Calculated properties

According to r2SCAN+rVV10, ilmenite-type TiSnO3 (R-3) has a D$_{calc}$ of 4.69 g/cm³, an E$_{hull}$ (compound itself excluded from the hull) of 27 meV/atom and a cohesion energy of 5.97 eV/atom.
At the PBEsol level, SrPt$_{3}$Al$_{2}$ intermetallic (#191) shows a D$_{calc}$ of 11.19 g/cm³ and a density of states at the Fermi level of 0.24 per eV per atom.
At the PBEsol level, K6Ba3P4 (R3m) shows a D$_{calc}$ of 3.08 g/cm³.
According to r2SCAN+rVV10, KSnH$_{3}$ (potassium tin hydride) (#8) has a D$_{calc}$ of 2.67 g/cm³ and a cohesion energy of 2.38 eV/atom.
According to r2SCAN+rVV10, Mg$_{2}$AsI (#166) has a D$_{calc}$ of 3.97 g/cm³, an E$_{hull}$ (compound itself excluded from the hull) of 19 meV/atom and a cohesion energy of 2.96 eV/atom.
Experiment gives Pb2MoO5 (C2/m) a density of 7.1 g/cm³ (single crystal). At the PBEsol level, lanarkite-type Pb$_{2}$MoO$_{5}$ shows a D$_{calc}$ of 7.10 g/cm³.
According to r²SCAN, Nb3Be2B2 (Immm) has a D$_{calc}$ of 6.65 g/cm³, an E$_{hull}$ (compound itself excluded from the hull) of 18 meV/atom, a cohesion energy of 6.22 eV/atom and a density of states at the Fermi level of 0.31 per eV per atom.
According to r²SCAN, CaMgPH (P3m1) has a D$_{calc}$ of 2.11 g/cm³, an E$_{hull}$ (compound itself excluded from the hull) of 95 meV/atom and a cohesion energy of 3.25 eV/atom.